Calculated properties

PBEsol run on Ge₄N₄SO [Cm, #8] finished: mean electron mass = 0.28 m_e
TPSS run on Rb₃K₂LiBi₂ [R-3m, #166] (remark: doubtful: the gap is so narrow that the bands may be inverted) finished: mean electron mass = 0.09 m_e
WC run on In2GaAlTe4 [C2] finished: mean electron mass = 0.31 m_e
rev-vdW-DF2 run on Al₄SeS₃Cl₄ [P3m1, #156] finished: mean electron mass = 0.34 m_e
rVV10 run on SnGeS₂Se₂ [P2₁/m, #11], freestanding sheet, 4 layers (remark: doubtful: the gap is so narrow that the bands may be inverted) finished: mean electron mass = 0.24 m_e
GAM run on Hf₂S₃Se [Pm, #6], freestanding sheet, 3 layers finished: mean electron mass = 0.45 m_e
PBEsol run on Mg₂AsP₇ [P1, #1] (remark: doubtful: the gap is so narrow that the bands may be inverted) finished: mean electron mass = 0.37 m_e
r²SCAN run on NaLiRaSnSe₄ [I-4, #82] finished: mean electron mass = 0.60 m_e
HSE12 run on In₄AlN₅ [I-4m2, #119] finished: mean electron mass = 0.13 m_e
WC run on Cs₂CaI₂Cl₂ [I4/mmm, #139] (remark: doubtful) finished: mean electron mass = 0.58 m_e
HSE06+D3 run on SbSe₂ [C2/m, #12], freestanding sheet, 1 layer finished: mean electron mass = 0.38 m_e
r²SCAN run on BaO₃ [Aea2, #41] (remark: doubtful: two programs disagree under PBEsol) finished: mean electron mass = 1.31 m_e
r2SCAN+rVV10 run on Mo4S2Te5Se [Pm] finished: mean electron mass = 0.60 m_e
optB88-vdW run on RbBrF2 [R-3m] finished: mean electron mass = 0.99 m_e
LDA run on InGa₅Se₅S [Cm, #8], freestanding sheet, 2 layers finished: mean electron mass = 0.14 m_e
HISS run on Mo₄S₅Se₂Te [Pm, #6], freestanding sheet, 2 layers finished: mean electron mass = 0.44 m_e
LDA run on GeAs₂ [Pbam, #55], freestanding sheet, 2 layers finished: mean electron mass = 0.15 m_e
PBEsol run on Li2NbVSe4 [P-6m2] finished: mean electron mass = 0.99 m_e
HSE06 run on Mo4S2Te3Se3 [Pm] finished: mean electron mass = 0.61 m_e
LDA run on MoOICl₃ [P1, #1] finished: mean electron mass = 0.97 m_e
rVV10 run on Hf₃ZrCl₈ [Cm, #8] (remark: doubtful) finished: mean electron mass = 0.60 m_e
HLE16 run on Cu₂CdI₄ [Fmm2, #42] finished: mean electron mass = 0.62 m_e
LDA run on CdCl2 [R-3m], sheet, 5 layers finished: mean electron mass = 0.35 m_e
LDA run on In5GaTeSe5 [Cm], sheet, 2 layers finished: mean electron mass = 0.14 m_e